Simulation summary

| crystal | space group | system | theory | remark | maximum atomic displacement in the host lattice [Å] |
|---|---|---|---|---|---|
| MgAg | R-3m | neutral O interstitial, 32-atom cell | LDA | - | 0.179 |
| cubic SnP | - | neutral H interstitial (H(i)), 32-atom supercell | PBEsol | - | 0.296 |
| NiSb2O4 | P4_2/mbc | neutral native O interstitial (O(i)), 28-atom supercell | PBE | not the ground state | 0.214 |
| AlB3N4 | Pm | neutral H interstitial, 32-atom cell | rev-vdW-DF2 | - | 0.143 |
| IrSrO3 | Cmcm | neutral O vacancy (V(O)) (4-fold site), 30-atom supercell | PBE | - | 0.057 |
| Al3As3N8 | Pm | neutral native As interstitial (As(i)), 28-atom supercell | PBE | - | 1.361 |
| Al2NP | P3m1 | neutral O interstitial (O(i)), biaxial ε∥ = -2%, (0001) plane in the ordered lattice's basis, cell size 36 atoms | PBEsol | - | 0.581 |
| O3-CoNaO2 | - | neutral native O interstitial (O(i)), 28-atom supercell | PBEsol | - | 0.530 |
| TlNi2S2 | I4/mmm | neutral B interstitial (B(i)), 25-atom supercell | PBEsol | - | 0.904 |
| Ga4TeSe2S | P3m1 | neutral Ga interstitial, 32-atom cell | PBE+D3(BJ) | - | 0.282 |
| In2AlN3 | Cmc21 | neutral H interstitial, 24-atom cell | PBE | - | 0.202 |
| 2H-TaS2 | - | neutral H interstitial (H(i)), 24-atom supercell | PBE+D3(BJ) | - | 0.043 |